Computed values

Q: What does DFT (r2SCAN) give for Bi at the Σ9 (221)[1-10] symmetric tilt grain boundary in fcc Au (substituting for Au 4.0 Å from the boundary plane, one solute atom per 0.77 nm²) (remark: this method missed its lab check)?
A: The dopant or impurity segregation energy, bulk Au substitutional site as zero (negative if trapped) is -0.16 eV.